Simulation summary

hexagonal AlSi$_{3}$ (P-6m2); DFT (PBEsol); volume per atom: 14.6 Å³ per atom
Al2AsPO8 (I-4); DFT (PBEsol); ΔE$_{f}$: -2.29 eV/atom
Zr3TaAl2C2 (P3m1), +0.75% uniaxial strain along [0001]; r2SCAN meta-GGA; density of electronic states g(E) within roughly 0.2 eV on either side of the Fermi level: 0.340 states/eV per atom; strain energy: 0.552 meV per atom; σ (uniaxial, tension positive): 1.491 GPa
tetragonal MoVB$_{2}$ (I4$_{1}$md); MACE-MPA-0 (machine-learned potential); G$_{Hill}$: 194.5 GPa; Hill-averaged Young's modulus: 477.0 GPa; elastic stiffness constant C$_{11}$: 561.7 GPa; elastic stiffness constant C$_{12}$: 204.8 GPa; elastic stiffness constant C$_{13}$: 156.0 GPa; elastic stiffness constant C$_{33}$: 476.3 GPa
trigonal HfTa$_{2}$C$_{3}$ (P-3m1); r2SCAN meta-GGA; density of electronic states g(E) within roughly 0.2 eV on either side of the Fermi level: 0.269 states/eV per atom
Nb2W2SSe7 (P3m1); r2SCAN+D3(BJ); density of electronic states g(E) within roughly 0.4 eV on either side of the Fermi level: 0.361 states/eV per atom
LaY4N5 (R-3m), -1% biaxial strain in the (0001) plane; r2SCAN meta-GGA; volume per atom: 15.2 Å³ per atom
cubic Hg$_{2}$O (Pn-3m), at 1 GPa; r2SCAN meta-GGA (remark: doubtful); density of electronic states g(E) within roughly 0.2 eV on either side of the Fermi level: 0.245 states/eV per atom
orthorhombic Ti$_{3}$WIrCu$_{5}$ (Amm2), at 6 GPa; r2SCAN meta-GGA; volume per atom: 13.3 Å³ per atom
Li2PtZn (P4/mmm); r2SCAN meta-GGA (remark: doubtful); average v$_{F}$: 5.116 10⁵ m/s
rhombohedral Al$_{2}$O$_{3}$ (R-3); HSE06@PBE; calculated VBM–CBM gap: 7.47 eV; vs experiment: Al2O3 (hR10, R-3c): band gap 8.7 eV (ceramic, >99% purity)
rhombohedral Ta$_{4}$Nb$_{3}$C$_{7}$ (R-3m), +3% biaxial strain in the (0001) plane; DFT (PBEsol); density of electronic states g(E) within roughly 0.4 eV on either side of the Fermi level: 0.340 states/eV per atom; strain energy: 35.74 meV per atom; mean in-plane stress σ$_{∥}$ (positive = tensile): 17.04 GPa
cubic perovskite PbSnO$_{3}$; CHGNet 0.3.0 (machine-learned potential); lowest optical phonon frequency at Γ (imaginary shown as negative): -174.7 cm^-1
ThSbTe (P4/nmm), +2% biaxial strain in the (100) plane, other dimensions held; DFT (PBEsol); strain energy: 11.26 meV per atom; mean in-plane stress σ$_{∥}$ (positive = tensile): 3.034 GPa
Zr2NbN3 (Cmcm); DFT (PBE); volume per atom: 11.7 Å³ per atom
orthorhombic HfZr$_{2}$TaSi$_{4}$ (Pmmm); DFT (PBEsol); volume per atom: 16.8 Å³ per atom